| Compound | Space group | System | Theory | Remark | Calculated lowest direct band-gap energy E_dir [eV] |
|---|---|---|---|---|---|
| carbon dioxide | P4_2/mnm | P = 4 GPa | HSE06+D3 | doubtful: two programs disagree under rVV10 | 9.255 |
| ScIn5B2N8 | P3m1 | - | GGA-PBEsol | - | 0.245 |